Simulation summary

- ordered ZnAl1.5In0.5O4 in R-3m: r2SCAN+D3(BJ)-ATM (remark: without LO-TO splitting) top zone-centre optical mode 721 cm^-1
- Ti4S3O3 in C2: SevenNet-l3i5 (machine-learned potential) E_f -2.1 eV/atom